| Crystal | Space group | System | Theory | Remark | Result |
|---|---|---|---|---|---|
| tetragonal Y2PtN2 | I4/mmm, no. 139 | C-on-N substitution (C_N), substituted fraction x = 1/10 | HSE06 | - | electronic DOS in a window of about ±0.4 eV centered on the Fermi energy 0.197 states/eV per atom |
| monoclinic Ag2HgSiOTe2Se | Cm, no. 8 | - | HSE06 | - | mean Te–neighbor distance (4 nearest neighbors) 2.727 Å; mean Se–neighbor distance (4 nearest neighbors) 2.598 Å |
| MoSi2 | Pnma | (001) surface, 12.5 Å film | HSE06 | doubtful: it includes the strain energy of another functional's geometry | specific surface energy 2.93 J m⁻² |
| rhombohedral Sc8P3S4O | R-3m, no. 166 | - | HISS | - | electronic DOS in a window of about ±0.4 eV centered on the Fermi energy 0.303 states/eV per atom |
| rhombohedral SrNiSi2 | R-3m, no. 166 | - | MACE-MPA-0 (machine-learned potential) | - | C44 49.07 GPa; Poisson's ratio (Voigt–Reuss–Hill average) 0.241; isotropic aggregate VP 5.895 km s⁻¹; transverse elastic wave velocity in the polycrystal 3.445 km s⁻¹; ΘD (elastic) 425.4 K |
| WIr2In | P4/mmm | - | LDA | - | electronic DOS in a window of about ±0.4 eV centered on the Fermi energy 0.482 states/eV per atom |
| orthorhombic MgZrN2(001) surface | Pnma, no. 62 | d_slab = 11.1 Å | r²SCAN+D3(BJ)-ATM | - | calculated smallest direct gap 1.975 eV |
| Mg3Y2Au4 | P-3m1 | (10-10) surface, 8.2 Å film | PBEsol | doubtful: the cells may differ in a second way, such as a distortion that only some of them made, so their differences needn't come from the stated change | work function φ 3.33 eV |
| rhombohedral CoPt2Ni4 | R3m, no. 160 | - | SevenNet-l3i5 (machine-learned potential) | without LO-TO splitting | highest Γ-point phonon frequency 329 cm^-1 |
| cubic Ti6PdSn | Pm-3, no. 200 | Zr-on-Ti substitution (Zr_Ti), substituted fraction x = 1/24 | PBEsol | - | electronic DOS in a window of about ±0.4 eV centered on the Fermi energy 1.202 states/eV per atom |
| Sr-åkermanite (Sr2MgSi2O7) | - | Lu-on-Sr substitution (Lu_Sr), substituted fraction x = 1/8 | PET-OMat-S (machine-learned potential) | - | energy of substitution 0.26 eV |
| rhombohedral Zr3Ru4Ga | R-3m, no. 166 | In-on-Ga substitution (In_Ga), substituted fraction x = 1/4 | r²SCAN+SOC | - | electronic DOS in a window of about ±0.4 eV centered on the Fermi energy 0.387 states/eV per atom |